At the hybrid DFT (HSE06) level, monoclinic As2O5 (C2/c, no. 15) shows a theoretical bandgap energy of 3.88 eV.
According to DFT-PBE, orthorhombic LuZrHgGa2 (Pmc21, no. 26) has a ΔHf of -0.48 eV per atom.